Computed values

[r²SCAN0] zircon-type HfSiO4, +2% biaxial (110) strain at constant perpendicular cell length: calculated direct gap Eg,dir = 8.633 eV, strain energy = 15.09 meV atom⁻¹, average in-plane stress (tensile positive) = 10.91 GPa